Computed values

KNaPH in #156, +3% uniaxial strain along [11-20] by HSE06 => calculated smallest valence-to-conduction band gap at the same k-point 2.052 eV, harmonic average of the effective mass of holes over crystal directions 1.103 m_0, energy difference ΔE with respect to the unstrained lattice 2.263 meV atom⁻¹, uniaxial stress (tension positive) 1.090 GPa
Mn2Cu9Sb in #123, at 1.5 GPa by PBEsol => dilatation ΔV/V -1.064 %